Computed values

AlInGe2O7 (Imma); r²SCAN; formation energy -2.0 eV atom⁻¹
Cd2Sn2As3P (Fmm2); SevenNet-0 (machine-learned potential); formation energy -0.1 eV atom⁻¹
SnGe2Se2Te (P3m1); r²SCAN; formation energy -0.2 eV atom⁻¹
Y2ScGa6 (P6/mmm); MACE-MPA-0 (machine-learned potential); formation energy -0.6 eV atom⁻¹